[optB88-vdW//rev-vdW-DF2] H transfer from H2O* to hfac* to form Hhfac* and OH* on the Ir(111) surface, Hhfac: hexafluoroacetylacetone (enol), hfac: hexafluoroacetylacetonate (remark: the same calculation in rev-vdW-DF2 missed its lab check; a lower minimum lies just before the saddle; the top lies below the separated reactants or products): activation energy relative to the separately adsorbed reactants = 0.10 eV
[RPBE//rev-vdW-DF2] elementary step CH2CHCHO* + O* → CH2CHCO* + OH* on Rh(111): activation energy relative to the separately adsorbed reactants = 1.49 eV
[optB88-vdW//rev-vdW-DF2] the reaction CH2CO* + O* → CHCO* + OH* on Co(0001) (remark: the same calculation in rev-vdW-DF2 missed its lab check): activation energy relative to the separately adsorbed reactants = 1.11 eV
[rev-vdW-DF2] elementary step AlH(CH3)2I* + TiI3* → Ti(CH3)I3* + AlH(CH3)I* on the Al-terminated (110) surface of γ-TiAl (remark: this method missed its lab check; an adsorbate has partly split; only an estimate, as no saddle converged): activation energy relative to the separately adsorbed reactants = 0.24 eV
[RPBE//rev-vdW-DF2] cyclo[C(CH2CH3)(O)CHCHCHCH](ads) + O(ads) → cyclo[C(CH2CH3)(O)CCHCHCH](ads) + OH(ads) on Ru(10-15): activation energy relative to the separately adsorbed reactants = 1.90 eV
[optB88-vdW//rev-vdW-DF2] surface reaction Si3H8_ads + Cl_ads → SiH3SiH2SiH2_ads + HCl_ads on Si-terminated tetragonal WSi2(112) (remark: the same calculation in rev-vdW-DF2 missed its lab check): activation energy relative to the separately adsorbed reactants = 1.51 eV
[r2SCAN+rVV10//rev-vdW-DF2] Mo(110) surface reaction step Al(CH3)3F(s) + MoF5(s) → Al(CH3)2F(s) + Mo(CH3)F5(s), with (s) denoting an adsorbed surface species (remark: the same calculation in rev-vdW-DF2 missed its lab check; the barrier may be far too high, as the path may not begin at the reactant's lowest pose; only an estimate, as no saddle converged; a reactant or product has no intact minimum): activation energy relative to the separately adsorbed reactants = 1.61 eV
[RPBE//rev-vdW-DF2] adsorbed SiH4 + adsorbed I → adsorbed SiH3 + adsorbed HI on Si-terminated NbSi2(10-12) (remark: a lower path, on which other bonds change too, may exist): activation energy relative to the separately adsorbed reactants = 1.56 eV
[RPBE//rev-vdW-DF2] Langmuir–Hinshelwood reaction between H2O* and Br* giving HBr* and OH* on Mo/N-terminated beta-Mo2N(001) (remark: only an estimate, as no saddle converged; the top lies below the separated reactants or products): activation energy relative to the separately adsorbed reactants = 1.22 eV
[r2SCAN+rVV10//rev-vdW-DF2] Ti(N(CH3)2)2Cl2 + AlH2 → Ti(N(CH3)2)2Cl + AlH2Cl (all species adsorbed on Al3Ti(110), Al termination) (remark: the same calculation in rev-vdW-DF2 missed its lab check): activation energy relative to the separately adsorbed reactants = 0.53 eV
[optB88-vdW//rev-vdW-DF2] the reaction TaHI4* + H* → TaI4* + H2* on Al-terminated Al3Ta(110) (remark: the same calculation in rev-vdW-DF2 missed its lab check): activation energy relative to the separately adsorbed reactants = 1.18 eV
[r2SCAN+rVV10//rev-vdW-DF2] TaNCl2(a) + H(a) → TaNCl(a) + HCl(a) on an ε-TaN(10-11) slab terminated by N atoms (remark: the same calculation in rev-vdW-DF2 missed its lab check; only an estimate, as no saddle converged; a reactant or product has no intact minimum): activation energy relative to the separately adsorbed reactants = 4.19 eV
[optB88-vdW//rev-vdW-DF2] elementary step CCH2CH2CH(O)CHC* + O* → CCHCH2CH(O)CHC* + OH* on W(110) (remark: the same calculation in rev-vdW-DF2 missed its lab check): activation energy relative to the separately adsorbed reactants = 1.52 eV
[rev-vdW-DF2] cyclo[C(CH2)CCHCHCH](ads) + O(ads) → cyclo[C(CH)CCHCHCH](ads) + OH(ads) on Pt(111) (remark: this method missed its lab check): activation energy relative to the separately adsorbed reactants = 1.67 eV